Simulation summary

Sr2Pd3Au3Ga2 (C2/m) / LDA (remark: doubtful: it includes the strain energy of another functional's geometry) / enthalpy of mixing ΔH_mix from the P4/nmm end members SrAu3Ga and SrPd3Ga -28.20 meV/atom